Simulation summary

PBEsol ΔSCF on r2SCAN+rVV10 geometries run on clean Ir(111) surface, surface Ir atom (bonded to 9 Ir, and to C of the adsorbate; 0.1 Å above the adsorbate-free surface's top heavy atom) beside the adsorbed product of the step Cu(acac)2 → Cu(acac)* + acac*, θ = 0.98 nm⁻² (remark: its lab check passed, but had no case like this; the product may have lower forms) finished: binding energy of the Ir 4f7/2 photoemission line (zero at the Fermi level, calibrated using one measured line) = 60.57 eV, Ir 4f7/2 BE shift from the substrate signal = -0.24 eV